Computed values

At the RPBE-D3//r2SCAN+rVV10 level, NO adsorbed on Si(100)-(2×1), with one F on each dimer atom (coverage 0.85 per nm², intact) (remark: not checked against measurements; at best metastable, as a reacted form is lower in r2SCAN+rVV10) shows an adsorption energy (negative if bound) of -0.16 eV.

According to r2SCAN+rVV10, MeNH2 adsorbed on fluorinated monoclinic HfO2(-111), with 18.3 F per nm² (molecular adsorption, coverage 0.76 nm⁻²) (remark: not checked against measurements; the surface is metastable, as it has a lower form; a bond of the surface opens) has an adsorption energy (negative if bound) of -1.65 eV.

At the HSE06-D3//r2SCAN+rVV10 level, HCHO on the hydroxylated (-111) facet of monoclinic-phase ZrO2 bearing 4.5 bridging OH nm⁻² (molecular adsorption, coverage 0.75 nm⁻²) (remark: not checked against measurements; a bond of the surface opens) shows an adsorption energy (negative if bound) of -1.59 eV.

At the HSE06-D3//r2SCAN+rVV10 level, ZrCp(NMe2)3 adsorbed on β-Si3N4(0001) with 6.0 NH2 and 6.0 NH per nm² (molecular adsorption, coverage 0.67 nm⁻²) (remark: not checked against measurements) shows an adsorption energy (negative if bound) of -0.97 eV.

At the RPA+rSE@PBEsol//r2SCAN+rVV10 level, RuO4 on fully dehydroxylated α-quartz SiO2(0001), closed by siloxane bridges (molecular adsorption, coverage 0.70 nm⁻²) (remark: not checked against measurements) shows an adsorption energy (negative if bound) of -0.33 eV.

At the r2SCAN+rVV10 in VASP level, ZrCl4 adsorbed on TiN(111) terminated by a complete O layer on the sites of the next N layer (molecular adsorption, coverage 1.08 nm⁻²) (remark: not checked against measurements; an idealized termination; at best metastable, as a reacted form is lower in r2SCAN+rVV10) shows an adsorption energy (negative if bound) of -0.50 eV.

According to rev-vdW-DF2//r2SCAN+rVV10, MeSO3H adsorbed on hydroxylated α-Al2O3(0001), with 15.3 bridging OH per nm² (molecular adsorption, coverage 0.73 nm⁻²) (remark: not checked against measurements; at best metastable, as a reacted form is lower in r2SCAN+rVV10) has an adsorption energy (negative if bound) of -0.58 eV.

According to optB88-vdW//rev-vdW-DF2, CH3Cl/Ni(111) (remark: the same calculation in rev-vdW-DF2 missed its lab check) has an adsorption energy (negative if bound) of -0.53 eV and a formation energy (against CH4(g), HCl(g) and H2(g)) of 0.30 eV.

According to RPBE//rev-vdW-DF2, CH3CHCHC(CH3)O adsorbed on Mo(110) (remark: the same calculation in rev-vdW-DF2 missed its lab check) has an adsorption energy (negative if bound) of -1.27 eV and a formation energy (against CH4(g), H2O(g) and H2(g)) of 4.69 eV.

According to RPA+rSE@PBEsol//r2SCAN+rVV10, SiMe3(NMe2) adsorbed on hydroxylated anatase TiO2(001), with 4.7 terminal OH per nm² (coverage 0.78 per nm², intact) (remark: not checked against measurements; the real surface's reconstruction is left out; at best metastable, as a reacted form is lower in r2SCAN+rVV10) has an adsorption energy (negative if bound) of -1.09 eV.

According to rev-vdW-DF2//r2SCAN+rVV10, Zr(NMe2)4 adsorbed on 4H-SiC(0001), with one OH on each top Si atom (molecular adsorption, coverage 1.02 nm⁻²) (remark: not checked against measurements; an idealized termination; at best metastable, as a reacted form is lower in r2SCAN+rVV10) has an adsorption energy (negative if bound) of -0.84 eV.

According to optB88-vdW//rev-vdW-DF2, cymene adsorbed on Ru(10-11) (cymene: p-cymene) (remark: the same calculation in rev-vdW-DF2 missed its lab check) has an adsorption energy (negative if bound) of -2.82 eV and a formation energy (against CH4(g) and H2(g)) of 5.72 eV.

According to RPBE-D3//r2SCAN+rVV10, PH3 on unpassivated AlN(10-10) (molecular adsorption, coverage 1.08 nm⁻²) (remark: not checked against measurements) has an adsorption energy (negative if bound) of -1.06 eV.

At the rev-vdW-DF2 level, adsorbed AlH(CH3)I on Al/Sc-terminated Al3Sc(111) (remark: this method missed its lab check; some starts fell apart, so it may be short-lived) shows an adsorption energy (negative if bound) of -1.93 eV and a formation energy (against Al(s), CH4(g), HI(g) and H2(g)) of -1.83 eV.